Calculated properties

hybrid DFT (HSE06) gives AlB12H12 (P-1) a calculated E_gap of 2.00 eV.

r²SCAN+U gives Cu3Mo4O12 (R-3) a dE_g/dP of -14.0 meV/GPa, a calculated band gap volume deformation potential of 3.11 eV, a calculated slope of the minimum direct gap vs. ln(V/V_0) of 3.11 eV, a d ln μ/d ln V of the magnetic moment μ of 0.85 and a K of 222 GPa.

DFT (r2SCAN) gives YSn (Cmcm) a density of states at the Fermi level of 0.53 per eV per atom.

DFT (r2SCAN) predicts that LaY5S6 (C2/m) has an Im ε_inter at ħω = 0.5 eV of 14, an Im ε_inter at ħω = 0.75 eV of 4.8, an Im ε_inter at ħω = 1 eV of 2.5, an Im ε_inter at ħω = 1.25 eV of 1.9, an Im ε_inter at ħω = 1.5 eV of 1.6 and an Im ε_inter at ħω = 2 eV of 1.6.

DFT (r2SCAN) predicts that Fe2Co (P-3m1) has an iron 3d density of states at the Fermi energy per eV per iron atom of 0.29 and a cobalt 3d density of states at the Fermi energy per eV per cobalt atom of 0.35.

hybrid DFT (HSE06) gives Cs2AgAuCl6 (I4/mmm) a calculated smallest direct gap of 1.13 eV, a calculated band gap in the presence of spin-orbit coupling of 1.07 eV and a calculated smallest same-k valence-to-conduction gap with SOC of 1.18 eV.

r²SCAN+rVV10 predicts that Rb3MnSc3Te8 (R-3m) has a magnetisation μ_0M of 0.075 T and a spin polarization at the Fermi level of 50 %.

r²SCAN+rVV10 predicts that In2GaI3 (Immm) has a n(In 5s) per atom summed over filled states of 1.9, a centroid of the occupied In 5s PDOS (E_VBM = 0) of -3.48 eV, a n(In 5p) per atom summed over filled states of 1.0, a n(Ga 4s) per atom summed over filled states of 2.0, a centroid of the occupied Ga 4s PDOS (E_VBM = 0) of -4.38 eV and a n(Ga 4p) per atom summed over filled states of 1.1.

DFT (r2SCAN) gives SrIrAuGa2 (P4/nmm) a ⟨q_Bader⟩(Sr) of 1.44 e, a ⟨q_Bader⟩(Ir) of -1.42 e, a ⟨q_Bader⟩(Au) of -0.84 e and a ⟨q_Bader⟩(Ga) of 0.41 e.

r²SCAN+rVV10 shifted to the HSE06 gap predicts that Ag3PdCl7 (Cm) has a calculated optical absorption onset relative to E_g of 0.17 eV, a lowest photon energy with direct absorption coefficient α_dir ≥ 10 μm⁻¹ of 1.41 eV, a direct absorption coefficient at 589 nm of 27 per μm and an ideal solar cell efficiency for a 0.5 μm thick absorber with direct absorption only of 27.3 %.

DFT (r2SCAN) gives Y3InO (P4/nmm) an elastic stiffness constant C11 of 105 GPa, an elastic stiffness constant C12 of 96.1 GPa, an elastic stiffness constant C13 of 31.4 GPa, an elastic stiffness constant C33 of 146 GPa, an elastic stiffness constant C44 of 40.9 GPa and an elastic stiffness constant C66 of 75.1 GPa.

DFT (r2SCAN) gives Sc3Ag4 (I4/mmm) a plasma frequency ω_p of 3.32 eV, a Fermi velocity v_F (rms) of 4.53 ×10⁵ m/s, an interconnect figure of merit ρλ of 21.5 ×10⁻¹⁶ Ω m², a min. plasma freq. of 2.15 eV, a ħω_p (max) of 3.77 eV and an electrical resistivity times electron mean free path (ρ·λ) for transport along the best axis of 16.9 ×10⁻¹⁶ Ω m².

r²SCAN+rVV10 gives Cs2LiCmI6 (Fm-3m) a minimum lithium–iodine bond distance d_min of 2.93 Å, a nearest-neighbour distance d(Cm–I) of 3.04 Å and a minimum cesium–iodine bond distance d_min of 4.22 Å.

DFT (r2SCAN) gives Ag4ZnIn2 (C2/m) an Im ε_inter at ħω = 0.5 eV of 88, an Im ε_inter at ħω = 0.75 eV of 63, an Im ε_inter at ħω = 1 eV of 49, an Im ε_inter at ħω = 1.25 eV of 35, an Im ε_inter at ħω = 1.5 eV of 28 and an Im ε_inter at ħω = 2 eV of 18.

DFT (r2SCAN) predicts that LaY3Al8 (R3m) has a G of 60.1 GPa, a Young's modulus of 144 GPa, a lateral contraction ratio ν of 0.20, a ρ of 4.14 g/cc, a K of 80.2 GPa and a universal anisotropy index (5G_V/G_R + K_V/K_R − 6) of 0.09.

DFT (r2SCAN) predicts that Ti2Fe2Zn (Immm) has an EFG V_zz (Ti) of -2.71 ×10²¹ V/m², an electric field gradient asymmetry η at the titanium nucleus of 0.39, a Ti quadrupolar coupling magnitude of 16.2 MHz, a position of the highest-frequency peak in the titanium NQR spectrum of 3.42 MHz, an EFG V_zz (Fe) of -5.24 ×10²¹ V/m² and an electric field gradient asymmetry η at the iron nucleus of 0.67.